Computed values

## ZnHgTl2S4 [P3m1]
r2SCAN+rVV10 results
mean atomic volume: 23.8 Å³/atom

## Ga2Ca4N3H [P4mm]
r2SCAN+rVV10, for the best-conducting or the mean polarisation results
lowest plasmon energy (best-conducting or mean polarization): 11.78 eV